Computed values

tetragonal Li₄OBr₂ (I4/mmm, No. 139) was studied in HSE06 hybrid DFT, where its calculated Eg^dir equals 6.177 eV.
A sheet of YHBrI (R3m) (3 layers) was studied in DFT-LDA, where its calculated Eg^dir equals 2.949 eV.
Within HSE06 hybrid DFT, the (010) surface of Mg2Zn3S4Se (Imm2) (7.8 Å film) is found to have a calculated Eg^dir of 3.438 eV.
Within r2SCAN+D4, a (100) slab of orthorhombic Al₃P₂Sb (Imm2, No. 44) (12.1 Å film) is found to have a calculated Eg^dir of 1.367 eV.
Within HSE06 hybrid DFT, a (101̄0) slab of rhombohedral RbBS₂ (R3̄c, No. 167) (7.6 Å film) is found to have a calculated Eg^dir of 3.800 eV.
Within HSE06 hybrid DFT, orthorhombic Sn₃O₄ (Pbam, No. 55) is found to have a calculated Eg^dir of 1.555 eV.
Within HSE06 hybrid DFT, rhombohedral SnPbTe₂ (R3m, No. 160) is found to have a calculated Eg^dir of 1.372 eV.
Within HSE12s, a (010) slab of scrutinyite (PbO₂) (11.9 Å film) is found to have a calculated Eg^dir of 1.428 eV.
A sheet of Sb2STe2 (P2/m) (1 layer) was studied in rev-vdW-DF2, where its calculated Eg^dir equals 0.821 eV.
Within rev-vdW-DF2, a sheet of HfZr2S3Se3 (R3) (3 layers) is found to have a calculated Eg^dir of 1.287 eV.
monoclinic Zn₆S₅Te (C2, No. 5) was studied in HISS, where its calculated Eg^dir equals 3.165 eV and its hole effective mass (harmonic mean over directions) equals 0.427 mₑ.
Within HSE06 hybrid DFT, the (11-20) surface of Sn4GeTe5 (R-3m) (4.4 Å film) is found to have a calculated Eg^dir of 1.000 eV.
Within HSE06 hybrid DFT, hexagonal CdO (P6₃/m, No. 176) is found to have a calculated Eg^dir of 1.494 eV. As measured, CdO (phase not stated) has a smallest direct gap of 2.28 eV (100 K, thermoreflectance).
The (001) surface of LaVO4 (I41/a) (5.9 Å film) was studied in r2SCAN+SOC, where its calculated Eg^dir equals 3.809 eV.
Within r2SCAN meta-GGA, a (100) slab of double perovskite CuIrSr₂O₆ (5.3 Å film) (remark: not the ground state; doubtful: the gap is so narrow that the bands may be crossed or inverted) is found to have a calculated Eg^dir of 0.049 eV.
A (100) slab of orthorhombic TaZrN₃ (Pnma, No. 62) (8.6 Å film) was studied in HSE06 hybrid DFT, where its calculated Eg^dir equals 1.537 eV.